Simulation summary

| Crystal | Case | Method | Remark | Largest atomic displacement in the host lattice [Å] | Deformation energy E$_{def}$ of the host lattice [eV] |
|---|---|---|---|---|---|
| the transition state for diffusion of S into the Si-terminated CoSi2(111) surface | 2.0 S atoms/nm², between its most stable site up to 2.58 Å deep and that 2.58 to 5.16 Å deep | rev-vdW-DF2 | the saddle leads to a state with a displaced host atom | 0.98 | 3.72 |